{"compound": "baddeleyite (ZrO2)", "system": "F_O–Ti_Zr center, charge -1, spin 1, on the O site with 3 Zr at a mean 2.09 Å, about C1 symmetry, nucleus: O with 3 Zr at 2.12 to 2.20 Å and 1 Ti at 2.29 Å, 2.29 Å from the atom with the most spin", "method": "r2SCAN on HSE06 geometries", "remark": "the sign means little, as η is near 1", "CQ(¹⁷O) [MHz]": -0.83}
{"compound": "Al(CH3)2 adsorbed on Al-terminated γ-TiAl(110) precovered with 8.8 Cl per nm²", "system": "1.37 nm² cell", "method": "optB88-vdW//rev-vdW-DF2", "remark": "the same calculation in rev-vdW-DF2 missed its lab check on clean surfaces; the surface itself rearranges; the layer rearranges into a lower form than its reference; the search may have missed a lower arrangement of the layer; may include a further rebuilding of the surface; the layer is metastable", "ΔEf (vs. Al(s), CH4(g), H2(g)) [eV]": 0.38}